Simulation summary

When an O atom (bonded to 2 Ga and 1 Zn; 3.56 Å from the defect) at interstitial H (charge -1; as a hydroxyl; nearest metals Ga at 2.4 Å, In at 2.5 Å, Zn at 2.5 Å, In at 2.8 Å and In at 2.8 Å) in a-InGaZnO4 obtained at a quenching rate of 270 K ps⁻¹ is calculated with HSE06 on r²SCAN geometries (remark: such values missed their lab check; a learned potential made the glass; metals trap two of the electrons, and in HSE06 such forms are almost never as stable as charge +1; includes a lasting rearrangement of the glass), the oxygen-17 quadrupolar coupling C_Q is 5.76 MHz.
We ran r²SCAN+rVV10 on a surface Si atom (bonded to 3 Si, and to C of the adsorbate; 1.9 Å below the adsorbate-free surface's top heavy atom) beside reacted GaEt3 (split into C4H10ClGa (with Cl from the slab, with no bond to the surface) and C2H5 (on Si)) on silicon (100) surface in the 2×1 reconstruction with one chlorine atom bonded to each dimer atom (adsorption density 0.85 nm⁻²) (remark: other products may be lower) and found that its shortest Si–Si bond length is 2.37 Å, its largest bond length d(Si–Si) is 2.40 Å and its r(Si_surf–C_ads) is 1.88 Å.
We ran ωB97M-V//ωB97X-D3(BJ) on the gas-phase dissociative electron attachment e⁻ + CF3C≡CH → CF3⁻ + C2H (parent molecule: 3,3,3-trifluoropropyne) (remark: not checked against measurements) and found that its thermochemical threshold at 0 K is 3.69 eV.
When the (110) face of tantalum with one nitrogen atom incorporated substitutionally in its first atomic layer (N shifts off the site during geometry optimization) is calculated with RPBE on rescaled rev-vdW-DF2 geometries (remark: the same calculation in rev-vdW-DF2 missed its lab check on pure metals), the ΔE for host + NH3(g) → host with N in place of one Ta + 3/2 H2(g) + Ta(s) is -0.32 eV and the energy of the impurity at this site relative to the same kind of site 4.6 Å deep (negative means more stable here) is -1.42 eV.
When regular network O atom close to the interface of amorphous Al2O3 on amorphous InGaZnO4 (0.6 Å into the amorphous Al2O3 from interface 1, total charge +1, reaction: O-H → H on another O, sought towards the channel's middle) is calculated with HISS (remark: one path at one site in one model; not checked against measurements), the forward activation energy is 0.61 eV, the reverse barrier is 1.68 eV and the ΔE = E_final − E_initial is -1.06 eV.
When [CrF2(H2O)3]⁰(aq) (square pyramidal, quintet) is calculated with ωB97M-V/SMD//B3LYP-D4 with no outer waters, the ε_HOMO is -7.870 eV, the LUMO energy (may be a diffuse state) is 0.443 eV, the implicit solvation energy is -142.7 kJ/mol and the net dipole moment is 6.06 D.
We ran r²SCAN-D4//ωB97X-D3(BJ) on the electron-induced dipolar dissociation of gaseous SnF3 into F⁻ and SnF2⁺ (remark: not checked against measurements) and found that its thermochemical threshold at 0 K is 10.39 eV.
When gaseous TiCp(OiPr)3 is calculated with PBE0-D3(BJ), the total dipole moment is 1.15 D, the ε_HOMO is -6.84 eV, the theoretical energy difference between the LUMO and the HOMO is 6.13 eV, the zero-point energy (ZPE) is 996.0 kJ/mol, the S° at T = 298 K is 658 J/(mol K) and the harmonic vibrational frequency of the most intense IR band is 1193 cm-1.
When t-phase HfO2 (P42/nmc) with 3.12% Mg (cation-site basis) and 1.56% compensating O vacancies (O-site basis) (polar-phase (001) in-plane lattice, ε_∥ = 0%, this phase in its lowest-energy epitaxial orientation, single quasirandom Hf31MgO63 supercell) is calculated with r²SCAN+rVV10 (remark: not checked against measurements; the tetragonal cell is distorted, and is tetragonal only on average; the atoms moved further after the cell was relaxed, which leaves some stress), the theoretical band gap (counting any defect levels) is 4.7 eV.
We ran r2SCAN on Pca2_1 ZrO2:(Y,Ga) with 3.12% Y and 3.12% Ga on the cation sublattice and 1.56% charge-compensating V_O on the O sublattice (zero stress, single Zr30YGaO63 SQS, single domain, axis 1 ∥ long axis, axis 3 ∥ P (fluorite reference)) (remark: not checked against measurements) and found that its e33 is -1.18 C/m2, its e31 is -1.48 C/m2, its e32 is -1.65 C/m2, its e15 is -0.18 C/m2 and its e24 is 0.79 C/m2.
We ran r2SCAN on a self-supporting film (orientation (110), thickness 0.62 nm) of RuSi (ruthenium monosilicide) (Pm-3m) (3-monolayer film, J ∥ [001], 300 K) (remark: not checked against measurements) and found that its width-normalized ballistic conductance is 7.71 G₀/nm, its Sharvin conductance per unit area is 0.965 ×10¹⁵ S/m², its specific ballistic conductance (G/A) divided by its bulk value is 2.23 and its conductivity relative to bulk at the same constant relaxation time is 1.26.
We ran r²SCAN+rVV10 on antipolar orthorhombic (Pbca) HfO2 with Co on 3.12% of the cation sites and compensating vacancies on 1.56% of the O sites (stress-free, one quasi-random Hf31CoO63 cell) (remark: not checked against measurements) and found that its relative energy with respect to the ferroelectric Pca2_1 phase is -16.5 meV per formula unit.